Crystal; Theory; Nearest-neighbor Ir-Ir distance (shortest) [Å]
the Σ49 (853)[-111] symmetric tilt grain boundary in fcc Ir; r2SCAN meta-GGA; 2.51